Calculated properties

We ran ωB97X-D3(BJ) on the gas-phase formation of MoH(O)2Cl and Al(CH3)2Cl from MoO2Cl2 and AlH(CH3)2 via ligand exchange and found that its activation entropy at 298 K and 1 bar relative to the separated reactants on the singlet surface is -172.4 J/(mol K) and its zero-point energy correction to the activation enthalpy from separated reactants (singlet pathway) is 8.2 kJ mol⁻¹.

We ran r²SCAN-D4//ωB97X-D3(BJ) on gaseous MoF4(OH) (name: tetrafluoro(hydroxo)molybdenum) (remark: not checked against measurements) and found that its vertical ionization energy is 9.57 eV, its electron affinity (vertical) is 1.84 eV, its adiabatic electron affinity is 2.56 eV and its anion VDE is 3.03 eV.

When the P + W system (two neutral atoms in free space) (collision: head-on, energy: CM frame, electronic state: lowest found) is calculated with scalar-relativistic LDA (remark: not checked against measurements; lacks spin-orbit coupling, which matters here), the distance of closest approach at 1 eV is 1.627 Å, the distance of closest approach at 3 eV is 1.580 Å, the distance of closest approach at 10 eV is 1.467 Å, the distance of closest approach at 30 eV is 1.285 Å, the distance of closest approach at 100 eV is 1.033 Å and the distance of closest approach at 300 eV is 0.803 Å.

When ZrCp(NMe2)3 adsorbed on a free sheet of graphene (coverage 0.77 × 10¹⁴ cm⁻², molecular state) is calculated with r²SCAN+rVV10, the sum of the net atomic Bader charges over the adsorbate is 0.01 e and the change in work function on adsorption (ΔΦ) is -0.21 eV.